DFT results

rhombohedral AsP (R3m, no. 160), (112̄0)-oriented surface, 16.3-Å-thick slab
functional: DFT-PBE
remark: doubtful: it includes the strain energy of another functional's geometry
surface energy: 0.57 J/m²

hexagonal GeO₂, (0001)-oriented surface, 7.5-Å-thick slab
functional: HSE06@PBE
calculated smallest direct gap: 4.801 eV
lab value: bulk GeO2 (hexagonal, quartz type, P3121): band gap 6.6 eV

trigonal CdHgZn₂S₄ (P3m1, no. 156), neutral Hg-site vacancy, periodic cell with 32 atoms
functional: DFT-PBEsol
calculated widest gap near the Fermi level: 1.111 eV
calculated gap between filled and empty levels: 0.000 eV

RhCoAl2 (P4/mmm), (110) surface, 4.2 Å film
functional: DFT-PBE
surface energy: 2.07 J/m²

orthorhombic PbMnO₄ (Cmmm, no. 65), -1.2% (001) epitaxial strain, {001} in tetragonal indexing
functional: PBE0
calculated widest gap near the Fermi level: 0.958 eV
calculated gap between filled and empty levels: 0.958 eV
largest spin moment on one atom: 3.093 μB

TiTaNbC3 (Imm2), (010) surface, 6.6 Å film
functional: DFT-PBEsol
surface energy: 1.76 J/m²

tetragonal SrPd₂Ge₂ (I4/mmm, no. 139), Pt-for-Pd substitution, sublattice concentration 1/10
functional: DFT-r2SCAN
lattice constant a: 4.395 Å
lattice constant c: 10.32 Å
mean distance from the doped site to its 4 nearest neighbours: 2.510 Å
change in volume per atom: 0.104 %

Mg3ZnF8 (Immm)
functional: PET-MAD-S 1.6+D3(BJ) (machine-learned potential)
bulk modulus: 109 GPa

hexagonal Ti₃Ni₃BSi₂ (P6̄2m, no. 189)
functional: DFT-PBEsol
remark: doubtful: the cell and its end members may not have kept one structure
energy of mixing from Ti6BSi2 and Ni6BSi2 in the P-62m structure: 154.4 meV/atom

orthorhombic SnHfO₄ (Cmmm, no. 65)
functional: HSE06@PBE
calculated widest gap near the Fermi level: 4.179 eV
calculated gap between filled and empty levels: 4.179 eV

tetragonal BaCa₂NSb (P4/mmm, no. 123)
functional: DFT-PBE
lattice constant a: 4.987 Å

hexagonal PbGe₂C (P6̄m2, no. 187), (112̄0)-oriented surface, 9.8-Å-thick slab
functional: DFT-r2SCAN
calculated band gap: 0.00 eV

WMoSSe3 (P3m1), neutral Se vacancy (site 2 of 3), 24-atom cell
functional: PBE0
calculated widest gap near the Fermi level: 1.842 eV
calculated gap between filled and empty levels: 1.842 eV

CdHgSSe (P3m1), (11-20) surface, 4.2 Å film
functional: DFT (LDA)
surface energy: 0.32 J/m²

CrSi (P213), (001) surface, 11.4 Å film
functional: DFT-r2SCAN
remark: doubtful
work function: 4.46 eV
lab value: CrSi (P213): work function 3.47 eV (298 K)

pyrochlore La₂Ti₂O₇ (Fd3̄m, no. 227), Sn-for-Ti substitution, sublattice concentration 1/8
functional: HSE03
calculated widest gap near the Fermi level: 4.338 eV
calculated gap between filled and empty levels: 4.338 eV
lab value: undoped La2Ti2O7 (P21): optical gap 4.0 eV

monoclinic ordered NbAs₀.₇₅P₀.₂₅ (Cm, no. 8), Se-for-P substitution, sublattice concentration 1/6
functional: DFT-r2SCAN
density of states within about 0.4 eV of the Fermi level: 0.267 states/eV per atom

monoclinic InGaAl₂P₄ (Pm, no. 6), neutral interstitial In, relative to the pure elements, supercell of 32 atoms
functional: LAK
remark: doubtful: it includes the strain energy of another functional's geometry
defect formation energy: 4.61 eV

C40 TaSi₂ (P6₄22, no. 181), (0001)-oriented surface, 6.6-Å-thick slab
functional: DFT-PBEsol
surface energy: 2.59 J/m²

rhombohedral CdSnSb₂ (R3m, no. 160), P-for-Sb substitution (next to 1 Cd and 3 Sn), sublattice concentration 1/14
functional: DFT-PBEsol
density of states within about 0.4 eV of the Fermi level: 0.268 states/eV per atom

wurtzite HgSe, (112̄0)-oriented surface, 4.4-Å-thick slab
functional: DFT-r2SCAN
mean distance to the nearest neighbour: 2.560 Å
distance between the film's outermost nuclei: 2.599 Å
shortest distance between two atoms: 2.560 Å

trigonal InGa₂SbAs₂ (P3m1, no. 156), (112̄0)-oriented surface, 6.4-Å-thick slab
functional: AM05
electron affinity: 4.34 eV

zinc-blende BP, (110)-oriented surface, 6.4-Å-thick slab
functional: PET-OMAD-S (machine-learned potential)
surface energy: 2.22 J/m²

MnP-type CrP, (001)-oriented surface, 11.8-Å-thick slab
functional: DFT (LDA)
remark: doubtful
work function: 5.03 eV